Relaxed structures from a DFT study of ScCp2Cl adsorbed on Al/Sc-terminated Al3Sc(111) precovered with 6.9 CH3 per nm²

They can include metastable forms and reference structures, such as a clean host or a free molecule. Learned potentials proposed many of the starting structures, and made any amorphous part.

A slab (Al84C14H42Sc28), relaxed in rev-vdW-DF2 with the first 56 atoms held:
168
Lattice="15.3199 0 0 -7.66 13.2674 0 0 0 25" pbc="T T F"
Sc 0 0 6
Al 7.66 0 6
Al 2.736 0.948 6
Al 10.396 0.948 6
Sc 5.471 1.895 6
Al 13.131 1.895 6
Al 0.547 2.843 6
Al 8.207 2.843 6
Al 3.283 3.791 6
Sc 10.943 3.791 6
Al -1.641 4.738 6
Al 6.019 4.738 6
Sc 1.094 5.686 6
Al 8.754 5.686 6
Al -3.83 6.634 6
Al 3.83 6.634 6
Al -1.094 7.581 6
Sc 6.566 7.581 6
Al 1.641 8.529 6
Al 9.301 8.529 6
Sc -3.283 9.477 6
Al 4.377 9.477 6
Al -0.547 10.424 6
Al 7.113 10.424 6
Al -5.471 11.372 6
Sc 2.189 11.372 6
Al -2.736 12.32 6
Al 4.924 12.32 6
Al 6.019 0.316 8.364
Al 13.678 0.316 8.364
Al 1.094 1.264 8.364
Sc 8.754 1.264 8.364
Al 3.83 2.211 8.364
Al 11.49 2.211 8.364
Sc -1.094 3.159 8.364
Al 6.566 3.159 8.364
Al 1.641 4.107 8.364
Al 9.301 4.107 8.364
Sc 4.377 5.054 8.364
Al 12.037 5.054 8.364
Al -0.547 6.002 8.364
Al 7.113 6.002 8.364
Al 2.189 6.95 8.364
Sc 9.848 6.95 8.364
Al -2.736 7.897 8.364
Al 4.924 7.897 8.364
Sc 0 8.845 8.364
Al 7.66 8.845 8.364
Al -4.924 9.793 8.364
Al 2.736 9.793 8.364
Al -2.189 10.74 8.364
Sc 5.471 10.74 8.364
Al 0.547 11.688 8.364
Al 8.207 11.688 8.364
Sc -4.377 12.636 8.364
Al 3.283 12.636 8.364
Sc 12.037 0.592 10.748
Al 7.047 1.55 10.691
Sc 2.189 2.487 10.749
Al 12.519 3.445 10.691
Sc 7.66 4.383 10.748
Al 2.67 5.34 10.691
Sc -2.188 6.278 10.748
Al 8.142 7.236 10.691
Sc 3.283 8.173 10.749
Al -1.707 9.131 10.691
Sc 8.754 10.069 10.748
Al 3.764 11.026 10.691
Sc -1.094 11.964 10.748
Al -6.084 12.922 10.691
Al 4.352 0.619 10.773
Al -0.554 1.597 10.773
Al 9.823 2.514 10.773
Al 4.918 3.493 10.773
Al -0.025 4.409 10.773
Al 10.389 5.388 10.773
Al 5.446 6.305 10.773
Al 0.54 7.283 10.773
Al -4.402 8.2 10.773
Al 6.012 9.179 10.773
Al 1.069 10.095 10.773
Al -3.837 11.074 10.773
Al 6.54 11.991 10.773
Al 1.635 12.969 10.773
Al 7.571 0.165 12.986
Al 13.043 2.06 12.986
Al 3.195 3.956 12.986
Al 8.666 5.851 12.986
Al -1.183 7.746 12.986
Al 4.289 9.642 12.986
Al -5.56 11.537 12.986
Al 2.842 0.878 13.122
Al 8.312 2.773 13.122
Al -1.536 4.668 13.122
Al 3.936 6.564 13.122
Al 9.407 8.459 13.122
Al -0.442 10.354 13.122
Al 5.03 12.25 13.122
Al -2.668 12.261 13.15
Sc 15.285 0.052 13.17
Al 10.463 0.888 13.15
Sc 5.436 1.947 13.17
Al 0.615 2.784 13.15
Sc 10.908 3.843 13.17
Al 6.086 4.679 13.15
Sc 1.059 5.738 13.17
Al -3.763 6.574 13.15
Sc 6.531 7.633 13.17
Al 1.709 8.47 13.15
Sc -3.318 9.529 13.17
Al 7.181 10.366 13.15
Sc 2.154 11.424 13.17
C 3.732 1.328 14.994
C 0.474 1.87 15.036
C 9.203 3.223 14.994
C 5.946 3.766 15.036
C -0.646 5.119 14.994
C 11.416 5.661 15.036
C 4.826 7.014 14.994
C 1.568 7.556 15.036
C -5.022 8.909 14.994
C 7.04 9.452 15.036
C 0.449 10.805 14.994
C -2.809 11.347 15.036
C 5.92 12.7 14.994
C 2.662 13.242 15.036
H 0.716 0.813 15.278
H 4.789 1.115 15.264
H 6.186 2.708 15.279
H 10.261 3.009 15.263
H 11.658 4.604 15.279
H 0.411 4.907 15.264
H 1.81 6.499 15.278
H 5.883 6.802 15.265
H 7.281 8.395 15.278
H -3.965 8.695 15.264
H -2.568 10.29 15.279
H 1.506 10.591 15.264
H 2.904 12.185 15.279
H 6.977 12.488 15.264
H 9.374 0.217 15.539
H 13.298 0.389 15.463
H 3.187 0.533 15.531
H 11.12 0.534 15.549
H -0.474 2.112 15.54
H 3.452 2.284 15.463
H 1.273 2.428 15.55
H 8.658 2.428 15.53
H 4.998 4.01 15.54
H 8.923 4.179 15.463
H -1.191 4.323 15.53
H 6.746 4.323 15.549
H 10.468 5.904 15.539
H -0.928 6.074 15.463
H -3.105 6.22 15.549
H 4.281 6.219 15.531
H 0.62 7.798 15.54
H 4.544 7.97 15.463
H 2.366 8.115 15.55
H 9.752 8.114 15.531
H 6.093 9.695 15.54
H -5.302 9.865 15.463
H -0.097 10.009 15.53
H 7.84 10.01 15.549
H -3.757 11.59 15.539
H 0.168 11.761 15.463
H -2.009 11.905 15.549
H 5.375 11.905 15.53

A slab (Al84C14H42Sc28), relaxed in rev-vdW-DF2 with the first 56 atoms held:
168
Lattice="15.3199 0 0 -7.66 13.2674 0 0 0 25" pbc="T T F"
Sc 0 0 6
Al 7.66 0 6
Al 2.736 0.948 6
Al 10.396 0.948 6
Sc 5.471 1.895 6
Al 13.131 1.895 6
Al 0.547 2.843 6
Al 8.207 2.843 6
Al 3.283 3.791 6
Sc 10.943 3.791 6
Al -1.641 4.738 6
Al 6.019 4.738 6
Sc 1.094 5.686 6
Al 8.754 5.686 6
Al -3.83 6.634 6
Al 3.83 6.634 6
Al -1.094 7.581 6
Sc 6.566 7.581 6
Al 1.641 8.529 6
Al 9.301 8.529 6
Sc -3.283 9.477 6
Al 4.377 9.477 6
Al -0.547 10.424 6
Al 7.113 10.424 6
Al -5.471 11.372 6
Sc 2.189 11.372 6
Al -2.736 12.32 6
Al 4.924 12.32 6
Al 6.019 0.316 8.364
Al 13.678 0.316 8.364
Al 1.094 1.264 8.364
Sc 8.754 1.264 8.364
Al 3.83 2.211 8.364
Al 11.49 2.211 8.364
Sc -1.094 3.159 8.364
Al 6.566 3.159 8.364
Al 1.641 4.107 8.364
Al 9.301 4.107 8.364
Sc 4.377 5.054 8.364
Al 12.037 5.054 8.364
Al -0.547 6.002 8.364
Al 7.113 6.002 8.364
Al 2.189 6.95 8.364
Sc 9.848 6.95 8.364
Al -2.736 7.897 8.364
Al 4.924 7.897 8.364
Sc 0 8.845 8.364
Al 7.66 8.845 8.364
Al -4.924 9.793 8.364
Al 2.736 9.793 8.364
Al -2.189 10.74 8.364
Sc 5.471 10.74 8.364
Al 0.547 11.688 8.364
Al 8.207 11.688 8.364
Sc -4.377 12.636 8.364
Al 3.283 12.636 8.364
Sc 12.078 0.647 10.734
Al -0.487 1.53 10.688
Al 7.109 1.556 10.711
Sc 2.216 2.542 10.735
Al 4.961 3.455 10.729
Al 10.435 5.317 10.694
Al 2.726 5.369 10.745
Sc -2.164 6.337 10.747
Al 0.595 7.236 10.685
Al 6.078 9.119 10.685
Sc 8.796 10.128 10.748
Al -3.763 11.035 10.715
Sc -1.063 12.008 10.71
Al 1.676 12.925 10.717
Al 4.364 0.615 10.798
Al 9.831 2.492 10.776
Al 12.601 3.455 10.764
Al -0.023 4.409 10.763
Sc 7.672 4.418 10.828
Al 5.463 6.327 10.753
Al 8.231 7.236 10.783
Al -4.385 8.2 10.776
Sc 3.317 8.233 10.759
Al -1.624 9.147 10.761
Al 1.086 10.094 10.77
Al 3.848 11.043 10.774
Al 6.56 11.986 10.77
Al -5.999 12.938 10.768
Al 10.325 0.775 12.992
Al 0.447 2.688 12.975
Al 11.38 6.475 12.976
Al 1.535 8.389 12.994
Al 7.018 10.261 12.978
Al 7.639 0.134 13.051
Al 13.146 2.011 13.115
Al 3.177 3.936 13.05
Al 5.903 4.608 13.074
Al -1.645 4.827 13.141
Sc 1.013 5.666 13.139
Al -1.101 7.723 13.111
Al 9.337 8.632 13.138
Al 4.384 9.599 13.132
Al -5.438 11.518 13.107
Al -2.738 12.231 13.08
Al 4.945 12.4 13.145
Al 2.728 1.061 13.171
Sc 5.422 1.904 13.153
Al 8.299 2.778 13.174
Sc 10.927 3.721 13.163
Al 8.749 5.797 13.162
Al 3.85 6.705 13.153
Sc 6.541 7.528 13.163
Sc -3.296 9.457 13.166
Al -0.526 10.52 13.155
Sc 2.159 11.313 13.172
Sc 7.633 13.203 13.167
C 2.379 4.481 14.941
C 3.656 1.24 15.032
C 12.353 2.561 14.996
C 9.172 3.219 15.035
C 5.844 3.598 14.967
C -0.793 5.182 15.024
C 8.018 6.5 15.03
C 4.71 7.052 15.05
C -1.917 8.274 14.988
C -5.095 8.979 15.017
C 3.546 10.142 15.004
C 0.315 10.964 15.03
C -6.347 11.977 14.974
C 5.801 12.737 15.032
H 4.751 1.151 15.21
H 6.322 2.62 15.199
H 9.977 3.956 15.248
H 1.973 5.483 15.2
H 7.66 7.537 15.219
H 14.255 0.207 15.277
H 12.006 3.582 15.262
H -0.023 5.947 15.259
H 5.515 7.782 15.279
H -2.258 9.294 15.265
H -4.336 9.756 15.25
H 3.217 11.169 15.269
H 1.17 11.636 15.254
H -6.661 12.995 15.286
H 1.731 3.728 15.42
H 8.252 11.255 15.389
H 3.28 0.328 15.518
H 11.673 1.841 15.477
H 13.322 2.494 15.519
H 4.896 3.629 15.517
H -0.499 4.252 15.533
H 6.509 4.309 15.476
H 3.326 4.492 15.5
H -1.689 5.569 15.535
H 9.005 6.498 15.522
H -2.596 7.549 15.464
H 10.54 8.054 15.521
H -0.947 8.197 15.509
H 9.329 9.348 15.542
H 2.841 9.433 15.466
H 4.501 10.05 15.549
H -0.539 11.504 15.473
H -5.406 11.832 15.531
H 6.062 11.795 15.537
H 4.916 13.15 15.541
H 3.296 2.098 15.619
H 9.437 2.285 15.557
H 8.321 3.659 15.571
H 7.377 5.832 15.62
H 4.958 6.124 15.584
H 3.831 7.487 15.551
H 0.474 10.041 15.61

A slab (Al84C14H42Sc28), relaxed in rev-vdW-DF2 with the first 56 atoms held:
168
Lattice="15.3199 0 0 -7.66 13.2674 0 0 0 25" pbc="T T F"
Sc 0 0 6
Al 7.66 0 6
Al 2.736 0.948 6
Al 10.396 0.948 6
Sc 5.471 1.895 6
Al 13.131 1.895 6
Al 0.547 2.843 6
Al 8.207 2.843 6
Al 3.283 3.791 6
Sc 10.943 3.791 6
Al -1.641 4.738 6
Al 6.019 4.738 6
Sc 1.094 5.686 6
Al 8.754 5.686 6
Al -3.83 6.634 6
Al 3.83 6.634 6
Al -1.094 7.581 6
Sc 6.566 7.581 6
Al 1.641 8.529 6
Al 9.301 8.529 6
Sc -3.283 9.477 6
Al 4.377 9.477 6
Al -0.547 10.424 6
Al 7.113 10.424 6
Al -5.471 11.372 6
Sc 2.189 11.372 6
Al -2.736 12.32 6
Al 4.924 12.32 6
Al 6.019 0.316 8.364
Al 13.678 0.316 8.364
Al 1.094 1.264 8.364
Sc 8.754 1.264 8.364
Al 3.83 2.211 8.364
Al 11.49 2.211 8.364
Sc -1.094 3.159 8.364
Al 6.566 3.159 8.364
Al 1.641 4.107 8.364
Al 9.301 4.107 8.364
Sc 4.377 5.054 8.364
Al 12.037 5.054 8.364
Al -0.547 6.002 8.364
Al 7.113 6.002 8.364
Al 2.189 6.95 8.364
Sc 9.848 6.95 8.364
Al -2.736 7.897 8.364
Al 4.924 7.897 8.364
Sc 0 8.845 8.364
Al 7.66 8.845 8.364
Al -4.924 9.793 8.364
Al 2.736 9.793 8.364
Al -2.189 10.74 8.364
Sc 5.471 10.74 8.364
Al 0.547 11.688 8.364
Al 8.207 11.688 8.364
Sc -4.377 12.636 8.364
Al 3.283 12.636 8.364
Sc 12.05 0.596 10.74
Al 7.047 1.556 10.681
Sc 2.187 2.49 10.745
Al 12.525 3.453 10.688
Sc 7.652 4.38 10.745
Al 2.675 5.34 10.689
Al 8.141 7.236 10.694
Al -1.679 9.142 10.743
Al 3.772 11.028 10.682
Sc -1.077 11.986 10.682
Al -6.054 12.911 10.713
Al 4.351 0.591 10.797
Al -0.544 1.594 10.774
Al 9.82 2.51 10.754
Al 4.913 3.486 10.773
Al -0.029 4.42 10.781
Al 10.381 5.367 10.752
Sc -2.189 6.302 10.8
Al 5.443 6.306 10.773
Al 0.561 7.269 10.752
Al -4.411 8.196 10.764
Sc 3.276 8.177 10.758
Al 6.011 9.182 10.775
Al 1.073 10.109 10.773
Sc 8.767 10.07 10.776
Al -3.816 11.058 10.751
Al 6.558 11.988 10.775
Al 1.65 12.973 10.752
Al 7.562 0.145 12.959
Al 13.059 2.062 12.974
Al 3.19 3.953 12.986
Al 8.648 5.839 12.983
Al 4.271 9.651 12.978
Al 2.838 0.894 13.142
Al 10.466 0.885 13.123
Al 8.292 2.752 13.108
Sc 10.881 3.785 13.146
Al -1.542 4.686 13.145
Al 6.073 4.669 13.143
Al 11.427 6.487 13.091
Al 3.932 6.564 13.12
Al -1.165 7.739 13.068
Sc -3.311 9.466 13.148
Al -0.503 10.507 13.12
Al -5.471 11.529 13.072
Al -2.697 12.232 13.104
Al 5.041 12.256 13.104
Sc -0.011 0.036 13.174
Sc 5.429 1.936 13.178
Al 0.609 2.783 13.151
Sc 1.06 5.748 13.168
Sc 6.518 7.637 13.173
Al 9.393 8.439 13.162
Al 1.661 8.492 13.164
Al 7.183 10.366 13.15
Sc 2.151 11.447 13.154
C 3.732 1.32 15.008
C 0.48 1.866 15.037
C 9.168 3.163 14.987
C 5.94 3.758 15.032
C -0.632 5.087 15.02
C 11.355 5.54 14.981
C 4.853 6.974 14.99
C 1.655 7.537 15.048
C -1.939 8.371 14.962
C -5.083 9.006 15.006
C 6.885 9.492 15.042
C 0.366 10.892 14.993
C 5.924 12.722 14.979
C 2.669 13.23 15.006
H 11.567 4.472 15.206
H 5.915 6.761 15.242
H -2.188 9.434 15.177
H -4.277 9.747 15.2
H 1.446 10.78 15.239
H 2.952 12.182 15.246
H 0.734 0.811 15.275
H 4.792 1.107 15.262
H 6.192 2.704 15.275
H 10.219 2.93 15.259
H 0.437 4.884 15.254
H 1.885 6.47 15.258
H 7.226 8.48 15.342
H 6.975 12.502 15.264
H 13.307 0.416 15.439
H 9.378 0.175 15.517
H 3.204 0.499 15.524
H 11.112 0.55 15.513
H -0.469 2.097 15.543
H 3.444 2.262 15.5
H 8.604 2.369 15.508
H 4.991 3.99 15.539
H 8.9 4.118 15.464
H -1.146 4.263 15.543
H 6.734 4.324 15.544
H 10.428 5.799 15.516
H -3.133 6.031 15.504
H -0.913 6.015 15.536
H 4.319 6.164 15.514
H -2.655 7.752 15.513
H 4.576 7.915 15.489
H 2.505 8.07 15.501
H -0.976 8.254 15.481
H 9.369 9.502 15.462
H 5.879 9.649 15.456
H 0.012 11.829 15.454
H 5.364 11.936 15.513
H 1.274 2.431 15.552
H 10.461 8.118 15.62
H -0.078 10.066 15.569
H 7.558 10.166 15.598
H 0.773 7.788 15.655

A slab (Al84C14H42Sc28), relaxed in rev-vdW-DF2 with the first 56 atoms held:
168
Lattice="15.3199 0 0 -7.66 13.2674 0 0 0 25" pbc="T T F"
Sc 0 0 6
Al 7.66 0 6
Al 2.736 0.948 6
Al 10.396 0.948 6
Sc 5.471 1.895 6
Al 13.131 1.895 6
Al 0.547 2.843 6
Al 8.207 2.843 6
Al 3.283 3.791 6
Sc 10.943 3.791 6
Al -1.641 4.738 6
Al 6.019 4.738 6
Sc 1.094 5.686 6
Al 8.754 5.686 6
Al -3.83 6.634 6
Al 3.83 6.634 6
Al -1.094 7.581 6
Sc 6.566 7.581 6
Al 1.641 8.529 6
Al 9.301 8.529 6
Sc -3.283 9.477 6
Al 4.377 9.477 6
Al -0.547 10.424 6
Al 7.113 10.424 6
Al -5.471 11.372 6
Sc 2.189 11.372 6
Al -2.736 12.32 6
Al 4.924 12.32 6
Al 6.019 0.316 8.364
Al 13.678 0.316 8.364
Al 1.094 1.264 8.364
Sc 8.754 1.264 8.364
Al 3.83 2.211 8.364
Al 11.49 2.211 8.364
Sc -1.094 3.159 8.364
Al 6.566 3.159 8.364
Al 1.641 4.107 8.364
Al 9.301 4.107 8.364
Sc 4.377 5.054 8.364
Al 12.037 5.054 8.364
Al -0.547 6.002 8.364
Al 7.113 6.002 8.364
Al 2.189 6.95 8.364
Sc 9.848 6.95 8.364
Al -2.736 7.897 8.364
Al 4.924 7.897 8.364
Sc 0 8.845 8.364
Al 7.66 8.845 8.364
Al -4.924 9.793 8.364
Al 2.736 9.793 8.364
Al -2.189 10.74 8.364
Sc 5.471 10.74 8.364
Al 0.547 11.688 8.364
Al 8.207 11.688 8.364
Sc -4.377 12.636 8.364
Al 3.283 12.636 8.364
Sc 12.047 0.595 10.74
Al 7.054 1.572 10.652
Sc 2.153 2.517 10.666
Al 12.522 3.455 10.689
Al 2.692 5.323 10.721
Al 8.141 7.237 10.697
Al 3.77 11.023 10.682
Al -3.838 11.063 10.745
Al -6.049 12.936 10.729
Al 1.658 12.959 10.732
Al 4.348 0.616 10.761
Al -0.562 1.6 10.765
Al 9.819 2.509 10.759
Al 4.899 3.479 10.806
Al -0.034 4.43 10.774
Sc 7.653 4.38 10.752
Al 10.382 5.368 10.754
Sc -2.189 6.316 10.803
Al 5.451 6.304 10.777
Al 0.561 7.27 10.766
Al -4.416 8.195 10.761
Sc 3.277 8.166 10.762
Al -1.685 9.17 10.753
Al 6.014 9.179 10.776
Al 1.058 10.114 10.783
Sc 8.768 10.078 10.779
Sc -1.116 12.015 10.77
Al 6.564 11.994 10.776
Al 7.688 0.17 12.885
Al 2.797 0.952 12.965
Al 13.073 2.063 12.976
Al 8.652 5.844 12.989
Al 4.278 9.639 12.976
Al 10.489 0.886 13.133
Al 0.597 2.784 13.141
Al 8.307 2.765 13.125
Al 3.204 3.799 13.093
Sc 10.893 3.792 13.148
Al -1.536 4.691 13.139
Al 3.938 6.516 13.118
Al 11.428 6.493 13.092
Al -1.165 7.751 13.066
Sc -3.31 9.485 13.142
Al -5.451 11.544 13.088
Al 5.042 12.254 13.109
Sc -0.017 0.038 13.165
Sc 5.484 1.883 13.162
Al 6.09 4.652 13.173
Sc 1.08 5.709 13.174
Sc 6.512 7.632 13.179
Al 9.392 8.44 13.168
Al 1.664 8.467 13.153
Al 7.187 10.365 13.152
Al -0.495 10.523 13.153
Sc 2.174 11.438 13.156
Al -2.741 12.318 13.332
C 0.598 1.813 15.014
C 9.2 3.183 14.996
C -0.623 5.083 15.018
C 11.383 5.545 14.983
C 4.846 6.976 14.989
C 1.648 7.508 15.035
C -1.938 8.387 14.961
C -5.085 8.996 15.014
C 6.888 9.496 15.045
C 0.446 10.857 15.008
C 5.927 12.731 14.983
C 2.682 13.248 15.021
C 5.942 3.785 15.068
C 5.141 0 15.167
H 0.768 0.738 15.237
H 11.592 4.477 15.21
H 1.904 6.447 15.249
H -2.172 9.454 15.175
H -4.265 9.722 15.204
H 1.523 10.667 15.222
H 6.112 2.712 15.294
H 10.247 2.935 15.27
H 0.439 4.859 15.26
H 5.905 6.76 15.253
H 7.212 8.479 15.345
H 2.93 12.194 15.268
H 6.976 12.494 15.264
H 13.331 0.434 15.434
H 5.116 1.095 15.351
H 1.494 2.292 15.446
H 9.395 0.223 15.525
H 11.14 0.546 15.53
H 8.622 2.401 15.519
H 8.943 4.143 15.469
H -1.157 4.263 15.529
H 10.463 5.809 15.527
H -3.097 6.037 15.492
H -0.895 6.011 15.539
H 4.304 6.179 15.524
H -2.664 7.78 15.513
H 4.569 7.927 15.469
H 2.485 8.061 15.489
H -0.976 8.255 15.479
H 9.378 9.504 15.477
H 5.887 9.674 15.463
H 0.178 11.809 15.49
H 5.356 11.961 15.528
H -0.277 2.128 15.605
H 4.997 4.066 15.552
H 6.762 4.282 15.613
H 0.759 7.739 15.639
H 10.449 8.101 15.62
H -0.036 10.058 15.592
H 7.579 10.156 15.597
H -3.429 12.909 15.682
H -1.643 12.879 15.708

A slab (Al84C24ClH52Sc29), relaxed in rev-vdW-DF2 with the first 56 atoms held:
190
Lattice="15.3199 0 0 -7.66 13.2674 0 0 0 27.5" pbc="T T F"
Sc 0 0 6
Al 7.66 0 6
Al 2.736 0.948 6
Al 10.396 0.948 6
Sc 5.471 1.895 6
Al 13.131 1.895 6
Al 0.547 2.843 6
Al 8.207 2.843 6
Al 3.283 3.791 6
Sc 10.943 3.791 6
Al -1.641 4.738 6
Al 6.019 4.738 6
Sc 1.094 5.686 6
Al 8.754 5.686 6
Al -3.83 6.634 6
Al 3.83 6.634 6
Al -1.094 7.581 6
Sc 6.566 7.581 6
Al 1.641 8.529 6
Al 9.301 8.529 6
Sc -3.283 9.477 6
Al 4.377 9.477 6
Al -0.547 10.424 6
Al 7.113 10.424 6
Al -5.471 11.372 6
Sc 2.189 11.372 6
Al -2.736 12.32 6
Al 4.924 12.32 6
Al 6.019 0.316 8.364
Al 13.678 0.316 8.364
Al 1.094 1.264 8.364
Sc 8.754 1.264 8.364
Al 3.83 2.211 8.364
Al 11.49 2.211 8.364
Sc -1.094 3.159 8.364
Al 6.566 3.159 8.364
Al 1.641 4.107 8.364
Al 9.301 4.107 8.364
Sc 4.377 5.054 8.364
Al 12.037 5.054 8.364
Al -0.547 6.002 8.364
Al 7.113 6.002 8.364
Al 2.189 6.95 8.364
Sc 9.848 6.95 8.364
Al -2.736 7.897 8.364
Al 4.924 7.897 8.364
Sc 0 8.845 8.364
Al 7.66 8.845 8.364
Al -4.924 9.793 8.364
Al 2.736 9.793 8.364
Al -2.189 10.74 8.364
Sc 5.471 10.74 8.364
Al 0.547 11.688 8.364
Al 8.207 11.688 8.364
Sc -4.377 12.636 8.364
Al 3.283 12.636 8.364
Sc 12.031 0.598 10.739
Al 7.051 1.556 10.687
Sc 2.174 2.493 10.747
Al 12.527 3.453 10.675
Al 2.674 5.341 10.695
Al 10.423 5.376 10.703
Sc -2.171 6.287 10.717
Sc 3.297 8.167 10.749
Al -1.689 9.134 10.683
Sc 8.756 10.089 10.734
Al 3.778 11.017 10.7
Sc -1.092 11.965 10.746
Al -6.091 12.933 10.685
Al 4.346 0.622 10.761
Al -0.559 1.601 10.768
Al 9.805 2.498 10.756
Al 4.914 3.487 10.767
Al -0.041 4.412 10.793
Sc 7.684 4.412 10.823
Al 5.475 6.318 10.787
Al 8.187 7.238 10.775
Al 0.55 7.28 10.766
Al -4.381 8.192 10.775
Al 6.034 9.152 10.815
Al 1.079 10.094 10.767
Al -3.828 11.078 10.762
Al 6.539 11.989 10.779
Al 1.636 12.957 10.765
Al 7.578 0.153 12.971
Al 13.043 2.077 12.97
Al 3.156 3.957 12.985
Al -1.195 7.725 12.981
Al 4.322 9.623 13.012
Al -5.557 11.546 12.969
Al 2.82 0.888 13.109
Al 10.467 0.864 13.14
Al 8.295 2.757 13.13
Sc 10.879 3.789 13.074
Al 5.979 4.606 13.112
Al 3.943 6.56 13.137
Al 11.504 6.554 13.082
Al 1.722 8.469 13.121
Al 9.453 8.561 13.08
Al -0.43 10.344 13.117
Al -2.669 12.265 13.138
Al 5.029 12.265 13.096
Sc -0.036 0.078 13.159
Sc 5.414 1.905 13.154
Al 0.566 2.83 13.163
Sc 1.014 5.76 13.17
Al 8.799 5.845 13.163
Sc -3.279 9.547 13.151
Al 7.192 10.377 13.183
Sc 2.164 11.407 13.174
Al -1.674 4.734 13.259
Sc 6.6 7.574 13.265
C -4.965 8.973 14.95
C 3.703 1.286 14.99
C 0.482 1.877 15.031
C 9.269 3.148 14.966
C 5.874 3.65 14.994
C 1.518 7.516 14.992
C 0.463 10.789 14.991
C -2.782 11.372 15.028
C 5.877 12.845 14.957
C 2.65 13.202 15.025
C 8.122 6.382 15.084
C 4.687 6.974 15.056
C 6.96 9.656 15.107
H 6.108 2.586 15.219
H 10.361 3.196 15.19
C -0.866 5.164 15.164
H 1.823 6.477 15.249
H -3.902 8.741 15.183
H 0.722 0.82 15.272
H 4.75 1.043 15.264
H -2.54 10.317 15.273
H 1.522 10.58 15.259
H 2.952 12.162 15.275
H 6.906 12.596 15.29
H 13.281 0.573 15.353
H 0.203 5.148 15.449
H 5.724 6.809 15.396
H 7.893 7.407 15.408
H 6.473 8.702 15.367
H -5.224 9.928 15.435
H 9.344 0.123 15.516
H 3.131 0.497 15.506
H 11.065 0.546 15.545
H 3.442 2.242 15.471
H 8.95 2.243 15.508
H 1.297 2.435 15.52
H 4.94 3.894 15.525
H 8.83 4.001 15.499
H 6.69 4.157 15.523
H -1.341 6.104 15.496
H 9.13 6.209 15.506
H 0.54 7.705 15.452
H 4.344 7.922 15.496
H 2.255 8.127 15.536
H 9.846 8.173 15.508
H -0.076 9.993 15.533
H -3.725 11.613 15.542
H 0.179 11.741 15.464
H -1.979 11.933 15.533
H 5.258 12.124 15.517
H -0.453 2.123 15.555
H -1.329 4.287 15.644
H 7.45 5.712 15.633
H 4.139 6.157 15.558
H 6.28 10.396 15.552
H 7.909 9.692 15.665
H -1.517 8.258 16.192
Cl 11.339 5.364 16.718
H 13.098 2.571 17.209
C -1.561 8.015 17.255
H 0.336 3.397 17.542
H -3.742 8.195 17.685
H 0.58 7.58 17.786
Sc -1.906 5.636 17.915
C 13.488 3.144 18.048
C -2.735 7.995 18.04
C -0.464 7.65 18.089
C -0.495 3.591 18.218
C 12.731 3.601 19.154
H 11.665 3.447 19.299
C -0.427 4.327 19.424
C -0.969 7.417 19.388
C -2.376 7.602 19.355
H 0.464 4.795 19.834
C -1.726 4.339 20.002
H -3.058 7.486 20.195
H -0.386 7.128 20.258
H -2.005 4.819 20.937
